Simulation summary

Within optB86b-vdW on r2SCAN geometries, scandium incorporated on the niobium sublattice (Sc<sub>Nb</sub>) in NbAl<sub>3</sub> (niobium trialuminide) (space group I4/mmm) (rich limits set by the pure elements or spontaneous vacancies, ignoring other compounds) (remark: not checked against measurements) is found to have a defect formation energy of dissolved Sc, Nb-rich chemical potentials, bulk Sc reference of 0.40 eV and a defect formation energy of dissolved Sc, Al-rich chemical potentials, bulk Sc reference of -1.28 eV.